{"formula": "cubic Mn2FeGa (110) surface", "sg": "Fm-3m, cubic", "case": "4.1 Å thick layer", "xc": "PBEsol", "net spin moment [μB/atom]": 2.13}